Simulation summary

monolayer GaS on a CuZn (110) electrode; r2SCAN+rVV10 with HSE06 band edges (remark: this method failed a lab check: a barrier's change between two contacts, against spectra); electron barrier 0.868 eV; hole barrier 2.407 eV